When In on Si's site near the interface of SiO2 on Si0.75Ge0.25(001) strained to Si (3.5 Å into the Si0.75Ge0.25 from interface 1) is calculated with r²SCAN (remark: one site in one model; shallow levels aren't counted), the sole stable charge state within the Si0.75Ge0.25 band gap is -1 e.
When P_Si + H near the HfO2/SiO2/Si0.75Ge0.25(001) interface, Si0.75Ge0.25 pseudomorphically strained to Si (7.3 Å into the Si0.75Ge0.25 from interface 1, the upper (001) face of Si0.75Ge0.25 against SiO2) is calculated with r²SCAN (remark: one site in one model; shallow levels aren't counted; the passivant doesn't stay bonded at the defect; its depth differs with its charge), the sole stable charge state within the Si0.75Ge0.25 band gap is 0.00 e.